We ran DFT-HSE06 on Nb on Hf's site next to Sc on Hf's site in monoclinic HfO2 [P21/c] (charge +1, spin 1/2, about C1 symmetry, nucleus: O with 2 Hf at 2.04 Å and 1 Sc at 2.13 Å, 2.71 Å from the atom with the most spin) and found that its isotropic hyperfine parameter a for ¹⁷O is -7.05 MHz, its axial component of the ¹⁷O hyperfine tensor, (A∥ − A_iso)/2 is -8.17 MHz, its e²qQ/h for ¹⁷O is 0.99 MHz, its EFG asymmetry parameter η is 0.50, its Voronoi spin population of the atom is 0.046 electrons and its s-orbital spin population in the atom's PAW sphere is 0.001 electrons.